With AMSET without the carriers' screening of phonons (r2SCAN's bands fitted to HSE06's, with spin-orbit coupling), we obtain for BaCaSn in Pnma a share of polar phonons in the pure crystal's scattering of holes at 900 K of 90 %, a ratio of the best axis's peak power factor with holes at 900 K by AMSET to the worst axis's at that doping of 5.9, a peak power factor with holes at 900 K by AMSET along the best axis of 10.7 μW/(cm K²), a conductivity with 10¹⁹ holes per cm³ at 900 K by AMSET of 10 S/cm and a mobility with 10¹⁹ holes per cm³ at 900 K by AMSET of 4 cm²/(V s).

With AMSET without the carriers' screening of phonons (r2SCAN's bands fitted to HSE06's, with spin-orbit coupling), we obtain for ordered Mg0.5Zn0.5Te in P-4m2 a share of polar phonons in the pure crystal's scattering of holes at 900 K of 91 %, a ratio of the best axis's peak power factor with holes at 900 K by AMSET to the worst axis's at that doping of 1.2, a peak power factor with holes at 900 K by AMSET along the best axis of 14.6 μW/(cm K²), a conductivity with 10¹⁹ holes per cm³ at 900 K by AMSET of 15 S/cm and a mobility with 10¹⁹ holes per cm³ at 900 K by AMSET of 9 cm²/(V s).

Calculations on GeSe2 in Fdd2 with AMSET without the carriers' screening of phonons (r2SCAN's bands fitted to HSE06's, with spin-orbit coupling) yield a share of polar phonons in the pure crystal's scattering of holes at 900 K of 93 %, a ratio of the best axis's peak power factor with holes at 900 K by AMSET to the worst axis's at that doping of 2.0, a peak power factor with holes at 900 K by AMSET along the best axis of 3.2 μW/(cm K²), a conductivity with 10¹⁹ holes per cm³ at 900 K by AMSET of 0.00 S/cm and a mobility with 10¹⁹ holes per cm³ at 900 K by AMSET of 0.0 cm²/(V s).

With AMSET without the carriers' screening of phonons (r2SCAN's bands fitted to HSE06's, with spin-orbit coupling), we obtain for TaI2Cl2 in Immm a share of polar phonons in the pure crystal's scattering of holes at 900 K of 92 %, a ratio of the best axis's peak power factor with holes at 900 K by AMSET to the worst axis's at that doping of 16.9, a peak power factor with holes at 900 K by AMSET along the best axis of 2.2 μW/(cm K²), a conductivity with 10¹⁹ holes per cm³ at 900 K by AMSET of 0.00 S/cm and a mobility with 10¹⁹ holes per cm³ at 900 K by AMSET of 0.0 cm²/(V s).

Calculations on LaBiSe3 in Cmcm with AMSET without the carriers' screening of phonons (r2SCAN's bands fitted to HSE06's, with spin-orbit coupling) yield a share of polar phonons in the pure crystal's scattering of holes at 900 K of 99 %, a ratio of the best axis's peak power factor with holes at 900 K by AMSET to the worst axis's at that doping of 4.6, a peak power factor with holes at 900 K by AMSET along the best axis of 12.9 μW/(cm K²), a conductivity with 10¹⁹ holes per cm³ at 900 K by AMSET of 30 S/cm and a mobility with 10¹⁹ holes per cm³ at 900 K by AMSET of 18 cm²/(V s).